GaN [P6₃mc], Cr substituting for Ga at an undissociated basal screw dislocation, Burgers vector 1/3⟨11-20⟩, line along ⟨11-20⟩, core structure: shuffle set, in the middle of a six-membered ring, one defect per 12.7 Å of line by DFT-r2SCAN -> distance from Cr to its nearest atom (in the bulk, charge +1) 1.88 Å, Löwdin charge of Cr (in the bulk, charge +1) 1.35 e, Hirshfeld moment of Cr (in the bulk, charge +1) 1.85 μB
AlN [P6₃mc], Al-site Cr at an a-type TED, Burgers vector 1/3⟨11-20⟩, line along [0001], glide plane (1-100), core structure: 4 ring, one defect per 10.0 Å of line by DFT-r2SCAN -> distance from Cr to its nearest atom (in the bulk, charge 0) 1.96 Å, Löwdin charge of Cr (in the bulk, charge 0) 1.32 e, Hirshfeld moment of Cr (in the bulk, charge 0) 2.60 μB, relaxation volume (in the bulk, charge 0) 2.9 Å³